DFT results

Calculations on a surface Al atom (bonded to 5 O, and to O of the adsorbate; 2.0 Å below the adsorbate-free surface's top heavy atom) beside intact adsorbed Ti(OiPr)4 on amorphous Al2O3 with 7.2 OH per nm² (coverage 0.45 per nm²) with HSE06 ΔSCF on r²SCAN+rVV10 geometries (remark: its lab check passed, but had no case like this; one small patch, and a learned potential made the glass; the surface is metastable, as it has a lower form; a bond of the surface opens) yield a ΔBE(Al 2p3/2) vs. the substrate peak of 0.63 eV. With PW6B95-D3(BJ)//ωB97X-D3(BJ), we obtain for the gas-phase protolysis NbCl5 + CH3C(O)OH → Nb(CH3C(O)O)Cl4 + HCl (remark: the same calculation in ωB97M-V missed its lab check on activation energies) a 298 K activation enthalpy for the singlet channel measured from the separated-reactant asymptote of -2.5 kJ mol⁻¹. With LAK on r²SCAN geometries, we obtain for an O atom (bonded to 2 Ga and 1 Zn; 3.67 Å from the defect) at interstitial H (charge -1; as a hydroxyl; nearest metals Ga at 2.5 Å, Zn at 2.5 Å, Ga at 2.5 Å, Ga at 2.5 Å and Ga at 2.7 Å) in a-In–Ga–Zn–O with cation ratio In:Ga:Zn = 1:4:1 (remark: such values missed their lab check; a learned potential made the glass; metals trap two of the electrons, and in HSE06 such forms are almost never as stable as charge +1; includes a lasting rearrangement of the glass) a ¹⁷O QCC (C_Q) of 4.37 MHz. Calculations on a Cl atom (bonded to W, and to Hf of the surface; one of 3 alike) of intact adsorbed WCl6 on hydroxylated monoclinic HfO₂ (-111) facet with 2.3 terminal OH and 2.3 μ-OH groups per nm² (coverage 0.76 per nm²) with PBEsol ΔSCF on r²SCAN+rVV10 geometries (remark: its lab check passed, but had no case like this; at best metastable, as a reacted form is lower; a bond of the surface opens) yield a Cl 2p3/2 BE (vs. E_vac of the adsorbate-free surface, one-point calibration to experiment) of 203.93 eV.